{"compound": "gold", "space_group": "Fm-3m", "system": "decohesion between adjacent (100) planes, fracture between adjacent planes of atoms initially 2.06 Å apart", "method": "DFT-r2SCAN", "rigid separation energy (at a rigid opening of 1.05 Å) [J/m²]": 1.237, "rigid separation energy (at a rigid opening of 1.4 Å) [J/m²]": 1.551, "rigid separation energy (at a rigid opening of 1.9 Å) [J/m²]": 1.827, "rigid separation energy (at a rigid opening of 2.6 Å) [J/m²]": 2.008, "rigid separation energy (at a rigid opening of 3.6 Å) [J/m²]": 2.090, "rigid separation energy (rigidly separated, far apart) [J/m²]": 2.110}
{"compound": "Nb2Se3", "space_group": "P21/m", "system": "DFT-r2SCAN optimised structure, b_0 < a_0 < c_0", "method": "PBEsol + Boltzmann transport with a constant relaxation time", "remark": "the same calculation in r2SCAN missed its lab check on Hall coefficients for a constant mean free path; a component's sign depends on the scattering that is assumed; so anisotropic that a polycrystal's value can lie far from the mean", "ordinary weak-field Hall coefficient at 295 K (negative if electron-like) (averaged over directions) [×10⁻¹⁰ m³/C]": 2.39}
{"compound": "β-Si3N4(0001) functionalized with NH2 at 6.0/nm² and NH at 6.0/nm²", "system": "band of the antisymmetric N-H stretch of weakly hydrogen-bonded NH2 bonded to Hf and Si (one mode per cell) at the reacting site after the step N-H* + Hf(OMe)4 → N-Hf(OMe)3* + MeOH, 1.5 nm² supercell", "method": "r2SCAN+rVV10", "remark": "not checked against measurements; the product may have lower forms", "infrared intensity (per cell, field normal to the surface) [km/mol]": 3.2}
{"compound": "hydroxylated (0001) surface of α-Al2O3 with a bridging OH density of 15.3 nm⁻²", "system": "C atom (in C2H6Si; bonded to 3 H and Si; one of 2 alike) of the adsorbed product of the step O-H* + O-SiMe2(NMe2)* → (O)2SiMe2* + HNMe2 (earlier: SiMe2(NMe2)2 binds at O-H and loses NMe2 as HNMe2), adsorbate coverage of 0.73 per nm²", "method": "PBEsol ΔSCF on r2SCAN+rVV10 geometries", "remark": "its lab check passed, but had no case like this; the product may have lower forms", "core-level C 1s binding energy (from the vacuum level of the adsorbate-free surface, calibrated to one measured line) [eV]": 288.17}
{"compound": "a-InGaZnO (In:Ga:Zn = 5:1:6)", "system": "90 O atoms, quenched structure 2, no defects", "method": "DFT-r2SCAN", "remark": "not checked against measurements; a learned potential made the glass", "standard deviation over atoms of the initial-state O 1s shift [eV]": 0.32, "lowest initial-state O 1s binding-energy shift (relative to their mean) [eV]": -0.70, "highest initial-state O 1s binding-energy shift (relative to their mean) [eV]": 0.75}
{"compound": "free pair of neutral niobium and osmium atoms", "system": "lowest electronic state found, relative to the separated-atom limit", "method": "scalar-relativistic r2SCAN", "remark": "not checked against measurements; lacks spin-orbit coupling, which matters here", "interaction energy (1.8 Å apart) [eV]": -3.613, "interaction energy (2 Å apart) [eV]": -5.008}
{"compound": "CO elimination from gaseous W(CO)(PH3)⁺ yielding W(PH3)⁺", "method": "ωB97M-V//ωB97X-D3(BJ)", "remark": "not checked against measurements", "dissociation energy at 0 K [eV]": 1.51}
{"compound": "otherwise Cl-covered Si(001) with a (2×1) reconstruction", "system": "reaction H2S(g) → SH* + H* (dissociative adsorption) at the two atoms of one dimer (bare Si and bare Si), surface cell area 2.36 nm²", "method": "r2SCAN+rVV10", "length of the new S-Si bond in the product [Å]": 2.14, "length of the new H-Si bond in the product [Å]": 1.49}